DFT results

## Li2LuBiTe4 (space group P2/m)
r2SCAN+rVV10 results
net magnetic moment: 0.00 μB/atom

## HgHf₂GeTe₂ (space group P6₃/mmc)
r2SCAN+rVV10 results
net magnetic moment: 0.00 μB/atom

## KPb2BiSe2S2 (space group R-3m)
r2SCAN+rVV10 results
net magnetic moment: 0.00 μB/atom

## In4Te3Se (space group P2/c)
r2SCAN+rVV10 results
net magnetic moment: 0.00 μB/atom